{"formula": "4H-SiC", "sg": "P63mc, No. 186", "case": "complex formed by an aluminum-on-silicon substitution and an aluminum-on-silicon substitution (AlSi–AlSi), 4H polytype, charge -1, spin 1/2, on the hexagonal site of Si and the hexagonal site of Si, about Cs symmetry, nucleus: C with 2 Si at 1.83 to 1.84 Å and 2 Al at 2.00 Å, with the most spin", "xc": "HSE", "smallest-magnitude principal value of the ¹³C hyperfine tensor [MHz]": -9.12, "middle principal component of the carbon-13 HFC tensor (ordered by magnitude) [MHz]": -9.62, "¹³C hyperfine tensor eigenvalue with the largest absolute value [MHz]": 95.2, "core contribution to A_iso(¹³C) [MHz]": -40.3}
{"formula": "C", "sg": "Fd-3m, No. 227", "case": "substitutional sodium dopant (NaC), charge -2, spin 1/2, about C3v symmetry, nucleus: C with 4 C at 1.54 to 1.56 Å, 3.83 Å from the atom with the most spin, mean of 3 alike", "xc": "HSE", "smallest-magnitude principal value of the ¹³C hyperfine tensor [MHz]": 5.83, "middle principal component of the carbon-13 HFC tensor (ordered by magnitude) [MHz]": 5.84, "¹³C hyperfine tensor eigenvalue with the largest absolute value [MHz]": 7.47, "core contribution to A_iso(¹³C) [MHz]": -0.14}